DFT results

When BaCa2Bi2 in P-3m1 is calculated with PBEsol (remark: doubtful: the cell and its end members may not have kept one structure), the mixing enthalpy with respect to P-3m1 Ba3Bi2 and P-3m1 Ca3Bi2 is -41.7 meV/atom.